Calculated properties

## La2Cd7In2Bi9 [Cm]
r2SCAN meta-GGA results
crystal density: 7.82 g/cm³
formation energy with respect to competing phases: 57 meV atom⁻¹
atomisation energy per atom: 2.27 eV atom⁻¹
density of states at the Fermi level: 0.21 per eV per atom

## tetragonal scandium rhodium antimonide (ScRh₂Sb) [I4/mmm]
r2SCAN meta-GGA results
crystal density: 9.41 g/cm³
formation energy with respect to competing phases: 25 meV atom⁻¹
atomisation energy per atom: 5.23 eV atom⁻¹
density of states at the Fermi level: 0.37 per eV per atom

## cubic thallium palladium fluoride (TlPdF₃) [Pm3̄m]
r2SCAN meta-GGA results
crystal density: 7.68 g/cm³
formation energy with respect to competing phases: -44 meV atom⁻¹
atomisation energy per atom: 3.44 eV atom⁻¹
experiment: density 7.67 g/cm³ (perovskite, X-ray)

## Cl2·H2O [P21]
r2SCAN+D4 results
crystal density: 1.72 g/cm³